First-principles data

1. Pt8Ag (space group I4/mmm), neutral B interstitial, 27-atom cell: r²SCAN+D3(BJ) density of electronic states g(E) within roughly 0.4 eV on either side of the Fermi level 0.985 states/eV per atom
2. CaCu3S3 (space group R-3), point defect Pb_Ca, 1 of 4 replaced: HISS density of electronic states g(E) within roughly 0.4 eV on either side of the Fermi level 0.413 states/eV per atom
3. Mg13Ag2 (space group P-1), point defect Au_Ag, 1 of 6 replaced: GGA-PBEsol density of electronic states g(E) within roughly 0.4 eV on either side of the Fermi level 0.350 states/eV per atom
4. CaScCu2Ge2 (space group P-3m1): BEEF-vdW density of electronic states g(E) within roughly 0.4 eV on either side of the Fermi level 0.374 states/eV per atom
5. HfRh4Zn2Al (space group P4/mmm): r²SCAN density of electronic states g(E) within roughly 0.4 eV on either side of the Fermi level 0.234 states/eV per atom
6. PtNiSb4 (space group P2/m), point defect Pt_Sb (q = 0) (next to 2 Ni, 1 Pt and 1 Sb), supercell size: 24 atoms: MS-B86bl density of electronic states g(E) within roughly 0.4 eV on either side of the Fermi level 0.384 states/eV per atom
7. HfFeAl5 (space group P4/mmm), Mo substituting for Fe, 1 in 4: r²SCAN density of electronic states g(E) within roughly 0.4 eV on either side of the Fermi level 0.418 states/eV per atom
8. Y5HfP6 (space group C2/m): optB88-vdW density of electronic states g(E) within roughly 0.4 eV on either side of the Fermi level 0.183 states/eV per atom
9. Mg9In2Sn (space group P4/mmm), neutral Mg vacancy (site 4 of 4), 24-atom cell: GAM density of electronic states g(E) within roughly 0.4 eV on either side of the Fermi level 0.423 states/eV per atom
10. Cr2AlC MAX phase: HSEsol density of electronic states g(E) within roughly 0.4 eV on either side of the Fermi level 0.378 states/eV per atom
11. CoCu7 (space group I4/mmm), point defect V_Cu (q = 0) (site 3 of 3), supercell size: 32 atoms: r²SCAN density of electronic states g(E) within roughly 0.4 eV on either side of the Fermi level 0.359 states/eV per atom, total magnetic moment per cell 0.000 μB, maximum local spin moment 1.911 μB
12. V5Ni (space group C2/m), Cr substituting for V (site 1 of 3), 1 in 20: r²SCAN density of electronic states g(E) within roughly 0.4 eV on either side of the Fermi level 1.151 states/eV per atom